Computed values

compound; symmetry; method; remark; energy of mixing ΔE_mix (reference states: Ti4MoNi and Nb4MoNi, both in space group P4/mmm) [meV/atom]
TiNb3MoNi; I4/mmm, #139; DFT (PBEsol); doubtful: the cell and its end members may not have kept one structure; -45.09